Task: estimate the optB88-vdW on rev-vdW-DF2 geometries result for an ordered monolayer of C6H6O (R-OH → RO* + ½ H2, R = phenyl) on bare Ta(110) substrate (surface density 4.35 molecules per nm², 2 in each cell) (remark: this kind of calculation missed its lab check; such changes were mostly too negative; noisy by about 0.05 eV; a ring has leant over, and binds through its carbons).
Answer: ΔΦ -1.85 eV

Q: What does optB88-vdW on rev-vdW-DF2 geometries give for an ordered monolayer of the thiol C18H38S (R-SH → RS* + H*, R = octadecyl, H* on a surface anion) on clean β-Ga₂O₃ (010) surface (surface density 2.91 molecules per nm², 2 in each cell) (remark: this kind of calculation missed its lab check; such changes were mostly too negative)?
A: The ΔΦ (vacuum level shift, no band bending) is -1.08 eV.

Task: estimate the rev-vdW-DF2 result for an ordered monolayer of the alkyne C6H10 (R-C≡CH → RCC* + ½ H2, R = butyl) on bare Pt(111) substrate (surface density 4.28 molecules per nm², 2 in each cell) (remark: this kind of calculation missed its lab check; such changes were mostly too negative; includes a rearrangement of the surface).
Answer: ΔΦ -2.21 eV

Q: What does rev-vdW-DF2 give for an ordered monolayer of the alkyne C10H18 (C-H* + R-C≡CH → C-CH=CHR*, R = octyl) on H-passivated diamond(111) surface, with every outermost C atom capped by one H (surface density 3.65 molecules per nm², 1 in each cell) (remark: this kind of calculation missed its lab check; such changes were mostly too negative)?
A: The ΔΦ (vacuum level shift, no band bending) is -0.44 eV.

Task: estimate the rev-vdW-DF2 result for an ordered monolayer of the sulfonic acid C6H6O3S (R-SO3H → RSO3* + ½ H2, R = phenyl) on bare NiAl(110) (3.46 molecules per nm², 2 per cell) (remark: this kind of calculation missed its lab check; such changes were mostly too negative).
Answer: ΔΦ -1.29 eV

Q: What does optB88-vdW on rev-vdW-DF2 geometries give for an ordered monolayer of the thiol C6H6S (R-SH → RS* + H*, R = phenyl, H* on a surface anion) on uncovered (0001) surface of the hexagonal phase of La₂O₃ (surface density 4.99 molecules per nm², 2 in each cell) (remark: this kind of calculation missed its lab check; such changes were mostly too negative; includes a rearrangement of the surface)?
A: The ΔΦ (vacuum level shift, no band bending) is 0.11 eV.

Q: What does optB88-vdW on rev-vdW-DF2 geometries give for an ordered monolayer of the silanetriol C11H27NO3Si (O-H* + R-Si(OH)3 → O-Si(OH)2R* + H2O, R = 11-aminoundecyl) on 4H-SiC(0001) slab whose top Si atoms each carry one OH (surface density 3.49 molecules per nm², 2 in each cell) (remark: this kind of calculation missed its lab check; on the hexagonally stacked one of this polytype's two terraces; such changes were mostly too negative; the silanes aren't cross-linked; the uncoated slab has two close forms, which differ in work function)?
A: The ΔΦ (vacuum level shift, no band bending) is 0.30 eV.

Q: What does optB88-vdW on rev-vdW-DF2 geometries give for an ordered monolayer of the thiol C10H5F17S (R-SH → RS* + ½ H2, R = 1H,1H,2H,2H-perfluorodecyl) on bare TiC(100) surface (surface density 3.57 molecules per nm², 2 in each cell) (remark: this kind of calculation missed its lab check; such changes were mostly too negative; noisy by about 0.05 eV)?
A: The ΔΦ is -0.10 eV.

Task: estimate the BEEF-vdW on rev-vdW-DF2 geometries result for an ordered monolayer of the phosphonic acid C12H27O3P (R-PO(OH)2 → RPO3H* + ½ H2, R = dodecyl) on bare RuAl(110) surface (surface density 3.19 molecules per nm², 2 in each cell) (remark: this kind of calculation missed its lab check; r2SCAN+rVV10's magnetism here may be an artefact; such changes were mostly too negative).
Answer: ΔΦ -1.29 eV

Task: estimate the rev-vdW-DF2 result for an ordered monolayer of the alkyne C10H18 (R-C≡CH → RCC* + ½ H2, R = octyl) on bare Ag(111) substrate (surface density 3.97 molecules per nm², 2 in each cell) (remark: this kind of calculation missed its lab check; such changes were mostly too negative).
Answer: ΔΦ -1.37 eV

Task: estimate the r2SCAN+rVV10 on rev-vdW-DF2 geometries result for an ordered monolayer of the amine C8H19N (R-NH2 → RNH2*, R = octyl) on bare ZrN(100) surface (surface density 4.77 molecules per nm², 1 in each cell) (remark: this kind of calculation missed its lab check; such changes were mostly too negative).
Answer: ΔΦ -1.37 eV

Task: estimate the BEEF-vdW on rev-vdW-DF2 geometries result for an ordered monolayer of the thiol C4H10S (R-SH → RS* + H*, R = butyl, H* on a surface anion) on clean rutile GeO₂ (110) surface (surface density 3.74 molecules per nm², 2 in each cell) (remark: this kind of calculation missed its lab check; sensitive to the slab's thickness; such changes were mostly too negative).
Answer: ΔΦ (vacuum level shift, no band bending) -1.82 eV

Q: What does optB88-vdW on rev-vdW-DF2 geometries give for an ordered monolayer of the phosphonic acid C18H39O3P (R-PO(OH)2 → RPO3H* + ½ H2, R = octadecyl) on bare CoSi2(111), ending in a Si-Co-Si trilayer (surface density 4.1 molecules per nm², 2 in each cell) (remark: this kind of calculation missed its lab check; such changes were mostly too negative; noisy by about 0.05 eV; a proton has passed between the heads, so the equation gives their average form; includes a rearrangement of the surface)?
A: The ΔΦ is -3.08 eV.

Q: What does r2SCAN+rVV10 on rev-vdW-DF2 geometries give for an ordered monolayer of the thiol C7H8S (R-SH → RS* + ½ H2, R = benzyl) on bare Al(111) substrate (surface density 3.63 molecules per nm², 1 in each cell) (remark: this kind of calculation missed its lab check; such changes were mostly too negative; a thicker slab binds a little more weakly)?
A: The ΔΦ is -0.77 eV.

Q: What does rev-vdW-DF2 give for an ordered monolayer of the amine C18H39N (R-NH2 → RNH2*, R = octadecyl) on clean β-Mo₂N (001) surface (surface density 5.54 molecules per nm², 1 in each cell) (remark: this kind of calculation missed its lab check; r2SCAN+rVV10's magnetism here may be an artefact; such changes were mostly too negative; its size may be too small, as electrons can leak through the layer)?
A: The ΔΦ is -2.52 eV.

Q: What does optB88-vdW on rev-vdW-DF2 geometries give for an ordered monolayer of the amine C4H11N (R-NH2 → RNH2*, R = butyl) on adsorbate-free W₂N(001) (tetragonal, β-Mo₂N prototype) (surface density 3.64 molecules per nm², 2 in each cell) (remark: this kind of calculation missed its lab check; such changes were mostly too negative; noisy by about 0.05 eV)?
A: The ΔΦ is -2.06 eV.

Task: estimate the optB88-vdW on rev-vdW-DF2 geometries result for an ordered monolayer of the phosphonic acid C10H6F17O3P (R-PO(OH)2 → RPO3H* + ½ H2, R = 1H,1H,2H,2H-perfluorodecyl) on bare WC(0001), ending in W (surface density 2.73 molecules per nm², 1 in each cell) (remark: this kind of calculation missed its lab check; such changes were mostly too negative; noisy by about 0.05 eV).
Answer: ΔΦ -0.54 eV

Q: What does BEEF-vdW on rev-vdW-DF2 geometries give for an ordered monolayer of the carboxylic acid C13H23F3O2 (R-COOH → RCOO* + ½ H2, R = 12,12,12-trifluorododecyl) on bare Co(0001) substrate (surface density 4.76 molecules per nm², 1 in each cell) (remark: this kind of calculation missed its lab check; such changes were mostly too negative)?
A: The ΔΦ is 0.20 eV.

Q: What does BEEF-vdW on rev-vdW-DF2 geometries give for an ordered monolayer of C6H6O (R-OH → RO* + ½ H2, R = phenyl) on bare Cu(100) substrate (surface density 5.26 molecules per nm², 2 in each cell) (remark: this kind of calculation missed its lab check; such changes were mostly too negative)?
A: The ΔΦ is -0.36 eV.

Q: What does r2SCAN+rVV10 on rev-vdW-DF2 geometries give for an ordered monolayer of the phosphonic acid C7H9O3P (R-PO(OH)2 → RPO3H* + ½ H2, R = benzyl) on bare Ni(111) substrate (surface density 3.21 molecules per nm², 1 in each cell) (remark: this kind of calculation missed its lab check; such changes were mostly too negative)?
A: The ΔΦ is -1.50 eV.

Q: What does rev-vdW-DF2 give for an ordered monolayer of the carboxylic acid C13H26O2 (R-COOH → RCOO* + H*, R = dodecyl, H* on a surface anion) on bare AlN(10-10) (3.24 molecules per nm², 1 per cell) (remark: this kind of calculation missed its lab check; such changes were mostly too negative)?
A: The ΔΦ (vacuum level shift, no band bending) is -1.50 eV.

Q: What does optB88-vdW on rev-vdW-DF2 geometries give for an ordered monolayer of the thiol C10H5F17S (R-SH → RS* + ½ H2, R = 1H,1H,2H,2H-perfluorodecyl) on bare Ir(111) substrate (surface density 3.14 molecules per nm², 2 in each cell) (remark: this kind of calculation missed its lab check; such changes were mostly too negative; noisy by about 0.05 eV)?
A: The ΔΦ is -0.44 eV.

Task: estimate the r2SCAN+rVV10 on rev-vdW-DF2 geometries result for an ordered monolayer of the alcohol C8H18O (R-OH → RO* + H*, R = octyl, H* on a surface anion) on bare tetragonal SrTiO3(001), TiO2-ended (surface density 4.95 molecules per nm², 3 in each cell) (remark: this kind of calculation missed its lab check; such changes were mostly too negative).
Answer: ΔΦ (vacuum level shift, no band bending) -0.71 eV

Q: What does rev-vdW-DF2 give for an ordered monolayer of C6H6O (R-OH → RO* + H*, R = phenyl, H* on a surface anion) on uncoated wurtzite-phase ZnO (101̄0) (surface density 2.39 molecules per nm², 2 in each cell) (remark: this kind of calculation missed its lab check; such changes were mostly too negative)?
A: The ΔΦ (vacuum level shift, no band bending) is -0.58 eV.